## monoclinic hafnia (P2_1/c), N_O–Nb_Hf, charge -1, spin 1/2, on the O site with 4 Hf at a mean 2.20 Å, about C1 symmetry, nucleus: O with 2 Hf at 2.03 to 2.12 Å and 1 Nb at 2.10 Å, 2.1 Å from the atom with the most spin
DD-PBE0 on HSE06 geometries results
remark: the sign means little, as η is near 1
quadrupole coupling eQVzz/h of ¹⁷O: 1.33 MHz

## alpha-aluminum oxide (R-3c), Ru_i, charge +1, spin 1/2, about Ci symmetry, nucleus: O with 4 Al at 1.89 to 2.13 Å and 1 Ru at 2.08 Å, 2.08 Å from the atom with the most spin, mean of 4 alike
DD-PBE0 on HSE06 geometries results
remark: the sign means little, as η is near 1
quadrupole coupling eQVzz/h of ¹⁷O: 2.14 MHz